B2GP-PLYP-D3(BJ)//ωB97X-D3(BJ) gives the reaction SnH3(SiH3)(g) + e⁻ → SnH3(g) + SiH3⁻(g) (remark: not checked against measurements) an Eth (thermochemical, 0 K) of 1.62 eV. CCSD(T)//ωB97X-D3(BJ) gives the electron-induced dipolar dissociation of gaseous SeOCl into Cl⁻ and SeO⁺ (remark: not checked against measurements) an Eth (thermochemical, 0 K) of 8.57 eV. ωB97M-V//ωB97X-D3(BJ) predicts that the gas-phase ion-pair formation e⁻ + SiF2 → SiF⁺ + F⁻ + e⁻ (remark: not checked against measurements) has an Eth (thermochemical, 0 K) of 10.49 eV. r2SCAN-D4//ωB97X-D3(BJ) gives IrCl(OH)⁺ formation from gas-phase IrCl2(OH) (e⁻ + IrCl2(OH) → IrCl(OH)⁺ + Cl + 2e⁻) (remark: not checked against measurements; includes a large, rough spin-orbit shift; a ground state's spin is unsure) an Eth (thermochemical, 0 K) of 12.07 eV.